tetragonal Al2S2Se (space group I4_1md, tetragonal), neutral missing sulfur atom (v(S)), 40 atoms per supercell, pure elements as reference
functional: DFT-PBEsol
defect formation enthalpy ΔHf: 3.40 eV

hexagonal Cr6ZrGe6 (space group P6/mmm, hexagonal), neutral interstitial carbon atom (C(i)), 39 atoms per supercell, pure elements as reference
functional: r2SCAN+rVV10
defect formation enthalpy ΔHf: 2.65 eV

triclinic Bi4Pb7Se13 (space group P-1, triclinic), neutral selenium-on-bismuth antisite defect (Se(Bi)) (site 1 of 2), 48 atoms per supercell, pure elements as reference
functional: DFT-PBEsol
defect formation enthalpy ΔHf: 1.73 eV

Rb2OsF6 (space group Fm-3m), neutral F vacancy, 36-atom cell, from the pure elements
functional: SevenNet-l3i5 (machine-learned potential)
defect formation enthalpy ΔHf: 4.61 eV

ScBiO3 (space group P-1), neutral O vacancy (next to 1 Bi and 1 Sc), 30-atom cell, from the pure elements
functional: MACE-MPA-0 (machine-learned potential)
defect formation enthalpy ΔHf: 3.60 eV

triclinic AsSeS (space group P1, triclinic), neutral missing selenium atom (v(Se)) (site 2 of 2), 36 atoms per supercell, pure elements as reference
functional: HSE06+D3(BJ)
remark: doubtful: it includes the strain energy of another functional's geometry
defect formation enthalpy ΔHf: 0.41 eV

trigonal Al8CuAgW2 (space group P312, trigonal), neutral missing tungsten atom (v(W)) (next to 9 Al and 3 Cu), 36 atoms per supercell, pure elements as reference
functional: vdW-DF2
remark: doubtful: it includes the strain energy of another functional's geometry
defect formation enthalpy ΔHf: 0.71 eV

BeCdSSe (space group P3m1), neutral S vacancy, 36-atom cell, from the pure elements
functional: DFT-r2SCAN
defect formation enthalpy ΔHf: 3.38 eV

tetragonal InRu3Zr2 (space group P4/mmm, tetragonal), neutral interstitial carbon atom (C(i)), 24 atoms per supercell, pure elements as reference
functional: DFT-PBEsol
defect formation enthalpy ΔHf: 0.88 eV

rhombohedral GaIn2N3 (space group R3, rhombohedral), neutral missing indium atom (v(In)) (site 1 of 2), 24 atoms per supercell, pure elements as reference
functional: r2SCAN-L
remark: doubtful: it includes the strain energy of another functional's geometry
defect formation enthalpy ΔHf: 5.58 eV

Pd5AuIn3 (space group P63/mcm), neutral Pd vacancy (11-fold site), 36-atom cell, from the pure elements
functional: r2SCAN+SOC
remark: doubtful: it includes the strain energy of another functional's geometry
defect formation enthalpy ΔHf: 0.55 eV

trigonal AlIn3P2As2 (space group P3m1, trigonal), neutral missing arsenic atom (v(As)) (next to 4 In), 32 atoms per supercell, pure elements as reference
functional: SCAN+rVV10
remark: doubtful: it includes the strain energy of another functional's geometry
defect formation enthalpy ΔHf: 2.40 eV

tetragonal In9Mg2Sr (space group P4/mmm, tetragonal), neutral indium-on-magnesium antisite defect (In(Mg)), 24 atoms per supercell, pure elements as reference
functional: r2SCAN+D3(BJ)-ATM+SOC
defect formation enthalpy ΔHf: 0.33 eV

MnCo2Ga4 (space group P4/mmm), neutral B interstitial, 28-atom cell, from the pure elements
functional: DFT-PBEsol
remark: doubtful: it relaxed to a cell whose proportions differ from the given one's by over 8%
defect formation enthalpy ΔHf: 1.52 eV

rhombohedral CuNi3S8 (space group R-3, rhombohedral), neutral missing sulfur atom (v(S)) (next to 3 Ni and 1 S), 24 atoms per supercell, pure elements as reference
functional: DFT-PBEsol
defect formation enthalpy ΔHf: 1.03 eV

trigonal NiPd2Te6 (space group P-31m, trigonal), neutral missing tellurium atom (v(Te)), 27 atoms per supercell, pure elements as reference
functional: r2SCAN+SOC
defect formation enthalpy ΔHf: 1.17 eV

tetragonal NiCo8 (space group I4/mmm, tetragonal), neutral interstitial hydrogen atom (H(i)), Ni-rich environment, 27 atoms per supercell
functional: PET-OMat-S (machine-learned potential)
defect formation enthalpy ΔHf: 0.11 eV

monoclinic Zr7C3N4 (space group C2/m, monoclinic), neutral missing zirconium atom (v(Zr)) (site 1 of 4), 42 atoms per supercell, pure elements as reference
functional: r2SCAN+SOC
defect formation enthalpy ΔHf: 5.91 eV

rhombohedral NiSc7Br12 (space group R-3, rhombohedral), neutral missing bromine atom (v(Br)) (site 2 of 2), 40 atoms per supercell, pure elements as reference
functional: PET-OMat-S (machine-learned potential)
defect formation enthalpy ΔHf: 3.55 eV

tetragonal AlGa4Pd (space group I4/mcm, tetragonal), neutral palladium-on-gallium antisite defect (Pd(Ga)), 24 atoms per supercell, pure elements as reference
functional: DFT-HSE06
remark: doubtful: it includes the strain energy of another functional's geometry
defect formation enthalpy ΔHf: -0.87 eV

monoclinic SnHf3O8 (space group C2/m, monoclinic), neutral missing hafnium atom (v(Hf)) (site 1 of 2), 36 atoms per supercell, pure elements as reference
functional: DFT-PBEsol
defect formation enthalpy ΔHf: 17.68 eV

orthorhombic PtCa2O4 (space group Pbam, orthorhombic), neutral missing oxygen atom (v(O)) (next to 4 Ca and 1 Pt), 28 atoms per supercell, pure elements as reference
functional: DFT-PBEsol
defect formation enthalpy ΔHf: 3.67 eV

rhombohedral AlB4P3As2 (space group R3m, rhombohedral), neutral missing aluminum atom (v(Al)), 70 atoms per supercell, pure elements as reference
functional: MACE-MPA-0 (machine-learned potential)
defect formation enthalpy ΔHf: -0.21 eV

orthorhombic Al4CuRu3 (space group Pmmm, orthorhombic), neutral missing ruthenium atom (v(Ru)) (14-fold site), 32 atoms per supercell, pure elements as reference
functional: optPBE-vdW
remark: doubtful: it includes the strain energy of another functional's geometry
defect formation enthalpy ΔHf: 1.60 eV